Relaxed structures from a DFT study of Cl substituting for Cu at the metastable form of the coincidence interface of Al-terminated θ-CuAl2(001) with Ta-terminated WC-type TaN(0001)

They can include metastable forms and reference structures, such as a clean host or a free molecule. Learned potentials proposed many of the starting structures, and made any amorphous part.

A periodic cell (Al62ClCu30N45Ta60), relaxed in r2SCAN with the first 48 atoms held:
198
Lattice="6.0007 6.0007 0 -12.0015 6.0007 0 -0.606 -0.1212 23.9864" pbc="T T T"
Cu -1.66 2.664 0.039
Cu 0.031 4.351 0.043
Al -8.391 5.079 0.221
Al -3.814 6.517 0.208
Al -0.982 6.486 0.233
Al 1.763 6.913 0.218
Al -7.09 9.76 0.18
Al -3.794 3.675 0.252
Al -6.525 7.131 0.318
Al -4.448 9.22 0.32
Al 0.665 2.027 0.424
Al 2.387 4.179 0.419
Al 4.504 6.298 0.414
Al -0.2 8.895 1.339
N -9.244 5.205 20.308
N -4.458 6.418 20.344
N -7.236 7.208 20.335
N -5.248 9.198 20.336
N -0.849 2.811 20.407
N -3.647 3.6 20.357
N -6.449 4.395 20.377
N 1.171 4.793 20.398
N -1.64 5.608 20.356
N -12.043 5.995 20.354
N 3.167 6.791 20.399
N 0.359 7.603 20.383
N -10.034 8.004 20.353
N -2.434 8.411 20.378
N -8.046 10.007 20.364
Ta -4.007 1.992 21.831
Ta -2.058 4.021 21.84
Ta -4.83 4.807 21.794
Ta -7.667 5.622 21.779
Ta -0.032 5.969 21.827
Ta -10.415 6.375 21.762
Ta -2.847 6.792 21.793
Ta -8.406 8.381 21.798
Ta -3.663 9.628 21.781
Ta -6.42 10.367 21.802
Ta -1.217 1.165 21.878
Ta 0.796 3.179 21.876
Ta 2.786 5.175 21.927
Ta -5.641 7.603 21.858
Ta -0.816 8.777 21.917
Cu -6.507 4.689 23.848
Cu -2.725 8.471 23.845
Cu -11.469 5.581 23.948
Cu -9.609 7.434 23.943
Cu -8.265 8.485 1.916
Cu -5.797 10.927 1.928
Cu -2.846 2.038 1.96
Cu -5.337 5.35 2.038
Cu 0.613 5.558 1.957
Cu -2.645 8.061 2.04
Al -1.364 4.03 2.477
Al -9.704 6.359 2.512
Al -0.581 1.206 2.99
Al 1.422 3.248 2.963
Al -7.757 4.415 3.178
Al -6.534 7.274 3.233
Al -4.606 9.175 3.237
Al -3.298 6.01 3.316
Al -7.685 10.341 3.297
Al -4.578 3.254 3.352
Al 2.468 6.203 3.359
Al -0.548 7.314 3.378
Cu -8.643 8.179 4.231
Cu -2.532 2.317 4.322
Cu 0.349 5.233 4.295
Cu -5.577 11.241 4.295
Cu -5.604 5.287 4.378
Cu -2.599 8.262 4.395
Al 2.334 4.228 5.419
Al -10.63 7.216 5.353
Al -0.476 3.199 5.452
Al -6.609 3.287 5.542
Al -7.711 6.184 5.53
Al 4.363 6.245 5.468
Al -4.63 7.314 5.544
Al -6.575 9.159 5.496
Al -3.578 10.3 5.545
Al -3.54 4.351 5.628
Al -1.696 6.243 5.635
Al 1.373 7.383 5.585
Cu -2.488 2.297 6.711
Cu -5.648 5.299 6.749
Cu 0.369 5.295 6.695
Cu -8.7 8.214 6.656
Cu -5.709 11.274 6.764
Cu -2.567 8.308 6.859
Al 3.948 4.443 7.515
Al -4.668 9.103 7.746
Al -0.453 7.432 7.782
Al -1.651 4.398 7.917
Al -6.685 7.342 7.909
Al -4.49 3.359 7.98
Al -3.576 6.409 8.045
Al 2.238 6.462 8.101
Al -10.365 7.075 8.053
Al -7.195 3.894 8.213
Al 1.432 3.708 8.259
Al -0.919 0.72 8.534
Cl -9.108 5.232 8.759
Cu -2.53 2.402 9.057
Cu -5.511 5.422 9.095
Cu 0.105 5.603 9.147
Cu -8.495 8.543 9.127
Cu -6.286 10.28 9.054
Al -7.115 7.094 10.729
Al -0.851 2.788 10.823
Al -3.704 3.592 10.813
Al -1.656 5.565 10.823
Al -4.369 6.493 10.849
Al 0.382 7.508 10.795
Al -10.207 7.909 10.828
Al -2.408 8.406 10.844
Al -6.544 4.339 10.903
Al 1.334 4.66 10.891
Cu -11.985 5.978 10.917
Al 3.212 6.806 10.876
Al -5.175 9.185 10.866
Al -7.929 10.17 10.854
Al -9.336 5.229 11.003
Ta -4.027 1.971 13.112
Ta 0.773 3.183 13.119
Ta -2.028 3.979 13.101
Ta -4.824 4.783 13.119
Ta 2.781 5.188 13.126
Ta -7.628 5.591 13.106
Ta -0.019 5.97 13.139
Ta -10.43 6.394 13.147
Ta -2.815 6.781 13.12
Ta -5.629 7.591 13.094
Ta -8.426 8.392 13.097
Ta -0.812 8.766 13.126
Ta -3.611 9.578 13.144
Ta -1.218 1.178 13.151
Ta -6.409 10.388 13.156
N -0.839 2.798 14.591
N -3.639 3.591 14.581
N -6.434 4.393 14.579
N 1.171 4.79 14.599
N -9.237 5.195 14.592
N -1.632 5.594 14.586
N -12.036 5.996 14.601
N -4.433 6.397 14.578
N 3.165 6.794 14.596
N -7.238 7.204 14.57
N 0.364 7.585 14.591
N -10.034 8.006 14.586
N -2.426 8.388 14.588
N -5.228 9.196 14.587
N -8.035 9.995 14.584
Ta -1.234 1.195 16.035
Ta -4.033 1.99 16.029
Ta 0.767 3.194 16.034
Ta -2.033 3.992 16.025
Ta -4.831 4.79 16.017
Ta 2.768 5.193 16.037
Ta -7.63 5.593 16.014
Ta -0.03 5.989 16.032
Ta -10.432 6.396 16.026
Ta -2.83 6.789 16.023
Ta -5.631 7.593 16.012
Ta -8.432 8.395 16.015
Ta -0.829 8.79 16.027
Ta -3.628 9.591 16.023
Ta -6.432 10.393 16.027
N -0.838 2.799 17.489
N -3.637 3.594 17.477
N -6.436 4.393 17.471
N 1.165 4.797 17.492
N -9.234 5.197 17.462
N -1.635 5.595 17.48
N -12.043 6.001 17.476
N -4.437 6.397 17.467
N 3.163 6.798 17.492
N -7.235 7.199 17.461
N 0.365 7.597 17.486
N -10.039 8.005 17.472
N -2.43 8.396 17.475
N -5.237 9.196 17.466
N -8.041 10.001 17.476
Ta -1.237 1.199 18.949
Ta -4.036 1.993 18.94
Ta 0.762 3.198 18.948
Ta -2.036 3.996 18.934
Ta -4.837 4.795 18.92
Ta -7.633 5.594 18.906
Ta -0.033 5.997 18.94
Ta -10.439 6.4 18.907
Ta -2.834 6.798 18.921
Ta -5.636 7.597 18.914
Ta -8.436 8.399 18.916
Ta -0.834 8.796 18.944
Ta -3.633 9.595 18.909
Ta -6.438 10.398 18.919
Ta 2.764 5.197 18.951

A periodic cell (Al62ClCu30N45Ta60), relaxed in r2SCAN with the first 48 atoms held:
198
Lattice="6.0007 6.0007 0 -12.0015 6.0007 0 -0.606 -0.1212 23.9864" pbc="T T T"
Cu -1.66 2.664 0.039
Cu 0.031 4.351 0.043
Al -8.391 5.079 0.221
Al -3.814 6.517 0.208
Al -0.982 6.486 0.233
Al 1.763 6.913 0.218
Al -7.09 9.76 0.18
Al -3.794 3.675 0.252
Al -6.525 7.131 0.318
Al -4.448 9.22 0.32
Al 0.665 2.027 0.424
Al 2.387 4.179 0.419
Al 4.504 6.298 0.414
Al -0.2 8.895 1.339
N -9.244 5.205 20.308
N -4.458 6.418 20.344
N -7.236 7.208 20.335
N -5.248 9.198 20.336
N -0.849 2.811 20.407
N -3.647 3.6 20.357
N -6.449 4.395 20.377
N 1.171 4.793 20.398
N -1.64 5.608 20.356
N -12.043 5.995 20.354
N 3.167 6.791 20.399
N 0.359 7.603 20.383
N -10.034 8.004 20.353
N -2.434 8.411 20.378
N -8.046 10.007 20.364
Ta -4.007 1.992 21.831
Ta -2.058 4.021 21.84
Ta -4.83 4.807 21.794
Ta -7.667 5.622 21.779
Ta -0.032 5.969 21.827
Ta -10.415 6.375 21.762
Ta -2.847 6.792 21.793
Ta -8.406 8.381 21.798
Ta -3.663 9.628 21.781
Ta -6.42 10.367 21.802
Ta -1.217 1.165 21.878
Ta 0.796 3.179 21.876
Ta 2.786 5.175 21.927
Ta -5.641 7.603 21.858
Ta -0.816 8.777 21.917
Cu -6.507 4.689 23.848
Cu -2.725 8.471 23.845
Cu -11.469 5.581 23.948
Cu -9.609 7.434 23.943
Cu -5.783 10.882 1.924
Cu -2.825 1.986 1.956
Cu -5.277 5.306 2.041
Cu 0.636 5.525 1.976
Cu -8.234 8.437 1.952
Cu -2.599 8.017 2.057
Al -1.311 3.958 2.443
Al -9.685 6.312 2.531
Al -0.541 1.16 3.01
Al 1.478 3.211 3.008
Al -7.72 4.361 3.211
Al -6.486 7.205 3.249
Al -4.546 9.153 3.231
Al -4.539 3.192 3.35
Al -3.228 5.952 3.328
Al -7.664 10.309 3.319
Al 2.494 6.152 3.377
Al -0.508 7.277 3.395
Cu -2.483 2.255 4.302
Cu 0.394 5.155 4.326
Cu -8.61 8.098 4.293
Cu -5.496 11.217 4.278
Cu -5.544 5.203 4.388
Cu -2.562 8.223 4.442
Al -6.557 9.114 5.445
Al -0.437 3.113 5.486
Al 4.418 6.142 5.497
Al -10.608 7.178 5.496
Al -4.585 7.228 5.507
Al -6.563 3.183 5.58
Al 2.431 4.18 5.559
Al -3.428 4.267 5.622
Al -7.625 6.075 5.589
Al 1.374 7.277 5.624
Al -3.518 10.244 5.621
Al -1.63 6.22 5.685
Cu -2.486 2.168 6.665
Cu -5.494 5.163 6.747
Cu 0.42 5.199 6.734
Cu -8.612 8.114 6.697
Cu -5.604 11.172 6.722
Cu -2.618 8.279 6.973
Al -5.061 8.828 7.611
Al -0.369 1.263 7.84
Al -7.79 10.29 7.774
Al -4.417 3.115 7.937
Al -1.576 4.187 7.905
Al -0.492 7.374 7.873
Al -3.453 6.221 7.986
Al -7.265 4.099 8.119
Al -9.628 6.153 8.081
Al 2.338 6.23 8.078
Al -6.702 6.889 8.085
Al 1.434 3.334 8.153
Cu -2.35 2.125 9.013
Cu -3.44 9.78 9.011
Cu -5.21 5.059 9.134
Cu 0.092 5.45 9.135
Cu -8.507 8.203 9.061
Cu -5.767 10.777 9.089
Al -0.861 3.078 10.678
Al -3.656 3.555 10.726
Al -7.942 9.928 10.721
Al -9.164 5.283 10.839
Al -1.696 5.648 10.825
Al -4.393 6.459 10.838
Al 2.986 6.83 10.839
Al -7.151 7.143 10.824
Al 0.302 7.542 10.776
Al -2.416 8.398 10.838
Al -5.124 9.105 10.789
Al -6.557 4.362 10.894
Al 1.335 4.695 10.896
Al -10.023 8.049 10.851
Cl -12.079 6.084 11.355
Ta -1.261 1.231 13.133
Ta -4.066 2.01 13.097
Ta 0.755 3.202 13.103
Ta -2.06 4.007 13.082
Ta -4.833 4.795 13.117
Ta 2.783 5.187 13.099
Ta -7.616 5.606 13.112
Ta -0.033 5.987 13.138
Ta -10.408 6.414 13.116
Ta -2.827 6.796 13.124
Ta -5.62 7.596 13.1
Ta -8.408 8.397 13.136
Ta -0.834 8.787 13.116
Ta -3.615 9.599 13.129
Ta -6.423 10.385 13.106
N -0.856 2.815 14.579
N -3.649 3.602 14.578
N -6.441 4.402 14.579
N 1.167 4.8 14.58
N -9.239 5.217 14.576
N -1.643 5.605 14.581
N -12.049 6.016 14.575
N -4.44 6.407 14.58
N 3.152 6.811 14.573
N -7.232 7.209 14.584
N 0.351 7.598 14.588
N -10.037 8.015 14.574
N -2.436 8.402 14.588
N -5.239 9.21 14.571
N -8.034 10.01 14.575
Ta -1.242 1.206 16.024
Ta -4.041 1.999 16.024
Ta 0.761 3.204 16.023
Ta -2.041 4.001 16.021
Ta -4.837 4.799 16.018
Ta 2.762 5.204 16.024
Ta -7.635 5.603 16.016
Ta -0.037 5.998 16.027
Ta -10.44 6.407 16.013
Ta -2.836 6.8 16.022
Ta -5.635 7.603 16.015
Ta -8.436 8.406 16.018
Ta -0.837 8.799 16.026
Ta -3.635 9.605 16.012
Ta -6.437 10.407 16.013
N -0.842 2.805 17.482
N -3.641 3.6 17.475
N -6.44 4.399 17.471
N 1.162 4.802 17.484
N -9.241 5.205 17.456
N -1.638 5.602 17.477
N -12.046 6.009 17.463
N -4.441 6.404 17.468
N 3.159 6.803 17.484
N -7.239 7.206 17.461
N 0.36 7.602 17.482
N -10.044 8.011 17.466
N -2.436 8.404 17.471
N -5.241 9.207 17.46
N -8.044 10.011 17.469
Ta -1.24 1.202 18.944
Ta -4.038 1.996 18.937
Ta 0.76 3.201 18.944
Ta -2.038 3.999 18.932
Ta -4.839 4.798 18.921
Ta 2.762 5.201 18.947
Ta -7.636 5.598 18.906
Ta -0.035 6 18.938
Ta -10.441 6.404 18.902
Ta -2.836 6.801 18.921
Ta -5.638 7.601 18.913
Ta -8.439 8.404 18.915
Ta -0.836 8.799 18.943
Ta -3.635 9.6 18.906
Ta -6.44 10.403 18.914

A periodic cell (Al62ClCu30N45Ta60), relaxed in r2SCAN with the first 48 atoms held:
198
Lattice="6.0007 6.0007 0 -12.0015 6.0007 0 -0.606 -0.1212 23.9864" pbc="T T T"
Cu -1.66 2.664 0.039
Cu 0.031 4.351 0.043
Al -8.391 5.079 0.221
Al -3.814 6.517 0.208
Al -0.982 6.486 0.233
Al 1.763 6.913 0.218
Al -7.09 9.76 0.18
Al -3.794 3.675 0.252
Al -6.525 7.131 0.318
Al -4.448 9.22 0.32
Al 0.665 2.027 0.424
Al 2.387 4.179 0.419
Al 4.504 6.298 0.414
Al -0.2 8.895 1.339
N -9.244 5.205 20.308
N -4.458 6.418 20.344
N -7.236 7.208 20.335
N -5.248 9.198 20.336
N -0.849 2.811 20.407
N -3.647 3.6 20.357
N -6.449 4.395 20.377
N 1.171 4.793 20.398
N -1.64 5.608 20.356
N -12.043 5.995 20.354
N 3.167 6.791 20.399
N 0.359 7.603 20.383
N -10.034 8.004 20.353
N -2.434 8.411 20.378
N -8.046 10.007 20.364
Ta -4.007 1.992 21.831
Ta -2.058 4.021 21.84
Ta -4.83 4.807 21.794
Ta -7.667 5.622 21.779
Ta -0.032 5.969 21.827
Ta -10.415 6.375 21.762
Ta -2.847 6.792 21.793
Ta -8.406 8.381 21.798
Ta -3.663 9.628 21.781
Ta -6.42 10.367 21.802
Ta -1.217 1.165 21.878
Ta 0.796 3.179 21.876
Ta 2.786 5.175 21.927
Ta -5.641 7.603 21.858
Ta -0.816 8.777 21.917
Cu -6.507 4.689 23.848
Cu -2.725 8.471 23.845
Cu -11.469 5.581 23.948
Cu -9.609 7.434 23.943
Cu -2.812 1.994 1.944
Cu -8.196 8.43 1.948
Cu -5.767 10.857 1.908
Cu -5.258 5.304 2.043
Cu 0.664 5.513 1.965
Cu -2.569 8.011 2.051
Al -1.291 3.971 2.461
Al -9.656 6.308 2.52
Al -0.512 1.16 2.974
Al 1.519 3.2 2.989
Al -7.663 4.4 3.204
Al -6.418 7.225 3.248
Al -4.488 9.164 3.221
Al -4.508 3.206 3.342
Al -3.194 5.97 3.325
Al 2.542 6.149 3.346
Al -7.613 10.295 3.332
Al -0.465 7.267 3.373
Cu -5.446 11.229 4.235
Cu -2.433 2.261 4.276
Cu 0.458 5.178 4.316
Cu -8.525 8.103 4.291
Cu -5.465 5.236 4.4
Cu -2.487 8.249 4.428
Al -0.386 3.15 5.409
Al -10.538 7.183 5.379
Al -6.463 3.213 5.532
Al 2.47 4.177 5.497
Al 4.47 6.141 5.483
Al -4.487 7.27 5.544
Al -6.45 9.127 5.466
Al -3.336 4.29 5.608
Al -7.531 6.101 5.624
Al 1.473 7.297 5.594
Al -3.461 10.274 5.56
Al -1.551 6.232 5.675
Cu -2.395 2.19 6.641
Cu 0.512 5.225 6.72
Cu -8.569 8.105 6.692
Cu -5.541 11.231 6.697
Cu -5.377 5.254 6.758
Cu -2.506 8.284 6.945
Al -4.848 9.006 7.636
Al -7.749 10.27 7.591
Al -0.117 1.468 7.668
Al -0.336 7.485 7.773
Al -4.257 3.183 7.938
Al -1.436 4.148 7.947
Al -9.481 5.965 7.944
Al -7.16 4.18 7.995
Al -3.318 6.213 8.033
Al 2.453 6.237 8.062
Al -6.55 7.07 8.1
Al 1.606 3.556 8.288
Cu -2.198 2.046 8.988
Cu -5.164 5.053 9.146
Cu 0.138 5.606 9.082
Cu -8.568 8.111 9.07
Cu -3.155 9.693 9.125
Cl -6.494 10.583 9.82
Al -3.635 3.515 10.719
Al -4.947 8.973 10.713
Al -0.879 2.858 10.821
Al -6.696 4.35 10.816
Al -9.33 5.378 10.844
Al -1.635 5.553 10.817
Al -7.148 7.125 10.812
Al 0.374 7.521 10.796
Al -10.214 7.949 10.828
Al 3.606 3.879 10.866
Al -4.352 6.379 10.859
Al 3.153 6.773 10.883
Al -2.315 8.236 10.859
Cu -0.098 0.462 11.009
Al 1.142 4.761 10.956
Ta -4.061 1.994 13.1
Ta 0.752 3.19 13.131
Ta -2.055 3.993 13.094
Ta -4.846 4.783 13.111
Ta 2.761 5.202 13.13
Ta -7.637 5.595 13.096
Ta -10.446 6.4 13.136
Ta -2.838 6.786 13.126
Ta -5.637 7.604 13.075
Ta -8.435 8.381 13.127
Ta -0.836 8.787 13.113
Ta -3.637 9.611 13.112
Ta -6.441 10.414 13.117
Ta -1.263 1.207 13.174
Ta -0.046 5.989 13.172
N -0.856 2.815 14.602
N -3.658 3.601 14.578
N -6.452 4.401 14.575
N 1.152 4.798 14.606
N -9.248 5.208 14.578
N -1.655 5.602 14.596
N -12.06 6 14.591
N -4.452 6.403 14.57
N 3.138 6.804 14.605
N -7.241 7.206 14.57
N 0.347 7.601 14.598
N -10.053 8.01 14.594
N -2.446 8.402 14.577
N -5.251 9.217 14.563
N -8.042 10.008 14.581
Ta -1.249 1.201 16.041
Ta -4.048 1.999 16.031
Ta 0.754 3.201 16.039
Ta -2.048 4 16.029
Ta -4.845 4.798 16.014
Ta 2.755 5.2 16.04
Ta -7.641 5.6 16.009
Ta -0.045 5.998 16.039
Ta -10.446 6.401 16.021
Ta -2.845 6.799 16.021
Ta -5.642 7.602 16.005
Ta -8.443 8.403 16.018
Ta -0.844 8.799 16.024
Ta -3.643 9.6 16.007
Ta -6.444 10.402 16.018
N -0.848 2.804 17.492
N -3.647 3.6 17.478
N -6.445 4.399 17.469
N 1.156 4.802 17.495
N -9.244 5.202 17.455
N -1.646 5.601 17.482
N -12.051 6.005 17.473
N -4.447 6.403 17.465
N 3.153 6.802 17.494
N -7.243 7.204 17.457
N 0.355 7.604 17.487
N -10.047 8.008 17.472
N -2.441 8.403 17.47
N -5.245 9.202 17.458
N -8.048 10.006 17.474
Ta -4.042 1.997 18.941
Ta 0.758 3.2 18.95
Ta -2.041 3.999 18.936
Ta -4.843 4.798 18.919
Ta -7.638 5.597 18.904
Ta -0.038 6 18.942
Ta -10.443 6.402 18.906
Ta -2.839 6.801 18.921
Ta -5.64 7.6 18.911
Ta -8.44 8.402 18.916
Ta -0.839 8.799 18.943
Ta -3.638 9.598 18.905
Ta -6.442 10.4 18.917
Ta -1.242 1.201 18.951
Ta 2.76 5.199 18.952

A periodic cell (Al62ClCu30N45Ta60), relaxed in r2SCAN with the first 48 atoms held:
198
Lattice="6.0007 6.0007 0 -12.0015 6.0007 0 -0.606 -0.1212 23.9864" pbc="T T T"
Cu -1.66 2.664 0.039
Cu 0.031 4.351 0.043
Al -8.391 5.079 0.221
Al -3.814 6.517 0.208
Al -0.982 6.486 0.233
Al 1.763 6.913 0.218
Al -7.09 9.76 0.18
Al -3.794 3.675 0.252
Al -6.525 7.131 0.318
Al -4.448 9.22 0.32
Al 0.665 2.027 0.424
Al 2.387 4.179 0.419
Al 4.504 6.298 0.414
Al -0.2 8.895 1.339
N -9.244 5.205 20.308
N -4.458 6.418 20.344
N -7.236 7.208 20.335
N -5.248 9.198 20.336
N -0.849 2.811 20.407
N -3.647 3.6 20.357
N -6.449 4.395 20.377
N 1.171 4.793 20.398
N -1.64 5.608 20.356
N -12.043 5.995 20.354
N 3.167 6.791 20.399
N 0.359 7.603 20.383
N -10.034 8.004 20.353
N -2.434 8.411 20.378
N -8.046 10.007 20.364
Ta -4.007 1.992 21.831
Ta -2.058 4.021 21.84
Ta -4.83 4.807 21.794
Ta -7.667 5.622 21.779
Ta -0.032 5.969 21.827
Ta -10.415 6.375 21.762
Ta -2.847 6.792 21.793
Ta -8.406 8.381 21.798
Ta -3.663 9.628 21.781
Ta -6.42 10.367 21.802
Ta -1.217 1.165 21.878
Ta 0.796 3.179 21.876
Ta 2.786 5.175 21.927
Ta -5.641 7.603 21.858
Ta -0.816 8.777 21.917
Cu -6.507 4.689 23.848
Cu -2.725 8.471 23.845
Cu -11.469 5.581 23.948
Cu -9.609 7.434 23.943
Cu -8.313 8.53 1.934
Cu -5.832 10.991 1.927
Cu -2.878 2.083 1.953
Cu -5.39 5.403 2.026
Cu 0.599 5.571 1.98
Cu -2.677 8.098 2.031
Al -1.392 4.082 2.446
Al -9.716 6.401 2.525
Al -0.624 1.3 2.999
Al 1.382 3.318 3.035
Al -7.738 4.447 3.151
Al 4.22 4.484 3.238
Al -6.547 7.344 3.196
Al -4.598 9.294 3.201
Al -4.623 3.305 3.342
Al -3.326 6.043 3.293
Al 2.411 6.31 3.405
Al -0.569 7.362 3.375
Cu -2.554 2.414 4.316
Cu -8.676 8.251 4.253
Cu -5.586 11.377 4.274
Cu 0.349 5.322 4.355
Cu -5.643 5.359 4.364
Cu -2.639 8.349 4.38
Al -6.703 9.335 5.349
Al -0.521 3.299 5.443
Al -10.686 7.399 5.437
Al -4.731 7.446 5.414
Al -6.626 3.311 5.506
Al 2.391 4.363 5.536
Al -7.709 6.295 5.5
Al 4.359 6.379 5.538
Al -3.604 10.425 5.514
Al -3.602 4.412 5.554
Al -1.697 6.336 5.573
Al 1.348 7.459 5.625
Cu -2.586 2.453 6.73
Cu -8.687 8.314 6.695
Cu -5.663 11.474 6.728
Cu -5.572 5.435 6.766
Cu 0.341 5.408 6.755
Cu -2.757 8.364 6.845
Al -5.237 9.173 7.454
Al -7.743 4.501 7.623
Al 4.218 4.416 7.797
Al 2.403 6.385 7.943
Al -6.905 7.079 8.044
Al 1.511 3.442 8.104
Al -9.737 6.399 8.11
Al -1.049 3.893 8.156
Al -1.584 6.658 8.234
Al -3.663 4.453 8.257
Al -0.584 1.156 8.38
Al -4.229 7.001 8.351
Cl -5.816 3.372 8.903
Cu -3.466 9.55 9.02
Cu -2.637 2.344 9.08
Cu 0.347 5.666 9.149
Cu -5.649 10.893 9.128
Cu -8.556 8.421 9.183
Al -9.361 5.172 10.838
Al -1.554 5.529 10.84
Al -7.199 7.125 10.797
Al 0.391 7.492 10.848
Al -10.24 7.82 10.792
Al -5.169 9.099 10.837
Al -7.797 10.162 10.752
Al -0.858 2.769 10.854
Al -3.548 3.598 10.939
Al -6.498 4.364 10.919
Al 1.397 4.544 10.877
Al -4.414 6.309 10.86
Al 3.179 6.758 10.861
Al -2.406 8.271 10.859
Cu -0.175 0.208 11.01
Ta -4.022 1.965 13.131
Ta 0.788 3.159 13.124
Ta -1.995 3.97 13.142
Ta -4.824 4.76 13.118
Ta 2.799 5.176 13.115
Ta -7.637 5.574 13.097
Ta -10.414 6.366 13.136
Ta -2.814 6.754 13.12
Ta -5.62 7.567 13.097
Ta -8.422 8.386 13.082
Ta -0.818 8.756 13.104
Ta -6.403 10.376 13.128
Ta -1.225 1.183 13.181
Ta 0 5.959 13.158
Ta -3.614 9.558 13.15
N -0.825 2.789 14.615
N -3.63 3.585 14.595
N -6.438 4.381 14.575
N 1.185 4.775 14.598
N -9.228 5.181 14.587
N -1.62 5.588 14.601
N -12.031 5.988 14.592
N -4.434 6.382 14.58
N 3.167 6.784 14.608
N -7.239 7.191 14.561
N 0.368 7.579 14.6
N -10.026 7.989 14.582
N -2.422 8.37 14.586
N -5.23 9.182 14.582
N -8.025 9.986 14.576
Ta -1.229 1.186 16.046
Ta -4.03 1.984 16.037
Ta 0.776 3.186 16.038
Ta -2.028 3.985 16.039
Ta -4.83 4.782 16.022
Ta 2.774 5.184 16.037
Ta -7.628 5.584 16.01
Ta -0.024 5.983 16.038
Ta -10.428 6.386 16.02
Ta -2.828 6.782 16.025
Ta -5.63 7.583 16.01
Ta -8.427 8.385 16.01
Ta -0.827 8.781 16.026
Ta -3.627 9.58 16.018
Ta -6.428 10.385 16.019
N -0.833 2.793 17.495
N -3.635 3.59 17.483
N -6.435 4.387 17.471
N 1.17 4.791 17.494
N -9.233 5.191 17.459
N -1.632 5.592 17.485
N -12.038 5.993 17.475
N -4.437 6.392 17.468
N 3.166 6.791 17.496
N -7.234 7.192 17.459
N 0.367 7.592 17.489
N -10.034 7.997 17.47
N -2.429 8.39 17.474
N -5.235 9.19 17.463
N -8.036 9.994 17.473
Ta -4.035 1.99 18.943
Ta 0.765 3.195 18.95
Ta -2.034 3.993 18.939
Ta -4.837 4.792 18.921
Ta -7.633 5.591 18.905
Ta -0.031 5.994 18.942
Ta -10.437 6.396 18.906
Ta -2.834 6.795 18.922
Ta -5.636 7.594 18.913
Ta -8.434 8.396 18.914
Ta -0.833 8.793 18.944
Ta -3.632 9.592 18.908
Ta -6.436 10.394 18.917
Ta -1.235 1.195 18.952
Ta 2.767 5.194 18.952
